PBE gives PbSb2O6 [R-3m] an energy of formation of -1.37 eV/atom.
PBE gives Br$_{3}$Cs$_{2}$Ge$_{2}$I$_{3}$ [Pmmm] an energy of formation of -1.07 eV/atom.
r2SCAN gives ScInN2 [R-3m] an energy of formation of -1.06 eV/atom.
MACE-MPA-0 (machine-learned potential) gives AlCu$_{2}$InO$_{4}$ [P2/m] an energy of formation of -1.68 eV/atom.
SevenNet-0 (machine-learned potential) gives BeS$_{2}$Zn [I-42d] an energy of formation of -0.94 eV/atom.
r2SCAN+rVV10 predicts that PbSi$_{9}$ [R3m] (remark: doubtful: it includes the strain energy of another functional's geometry) has an energy of formation of 0.15 eV/atom.
SevenNet-0+D3(BJ) (machine-learned potential) predicts that BaSrZr2O6 [Amm2] has an energy of formation of -3.33 eV/atom.
PBEsol gives Mo$_{2}$P$_{4}$TaW [P-6m2] an energy of formation of -0.06 eV/atom.
PBE predicts that aluminium tantalate (AlTaO$_{4}$) [C2/m] (remark: doubtful: it includes the strain energy of another functional's geometry) has an energy of formation of -2.89 eV/atom.
PBE+U gives BCa$_{2}$Cr$_{2}$O$_{7}$ [P-42$_{1}$m] an energy of formation of -2.62 eV/atom.
LDA gives AsBiCu$_{4}$ [P4mm] (remark: doubtful: it includes the strain energy of another functional's geometry) an energy of formation of 0.12 eV/atom.
rVV10 predicts that Sr2TiSnO6 [P4/mmm] has an energy of formation of -2.86 eV/atom.
rVV10 predicts that AsBrSn [P3m1] has an energy of formation of -0.32 eV/atom.
MACE-MPA-0 (machine-learned potential) gives Zr2NbAl9 [C2/m] an energy of formation of -0.46 eV/atom.
MACE-MPA-0 (machine-learned potential) predicts that AlB$_{2}$GaN$_{4}$ [Amm2] has an energy of formation of -0.79 eV/atom.
LAK gives O$_{4}$SiW [F-43m] (remark: doubtful: it includes the strain energy of another functional's geometry) an energy of formation of -1.98 eV/atom.